isolated neutral Li–Ba atom pair, zero of energy at infinitely separated atoms, lowest electronic state obtained | scalar-relativistic r2SCAN (remark: not checked against measurements) | interaction energy at a separation of 2.4 Å: 0.439 eV | interaction energy at a separation of 2.6 Å: 0.178 eV | interaction energy at a separation of 2.8 Å: -0.076 eV | interaction energy at a separation of 3 Å: -0.213 eV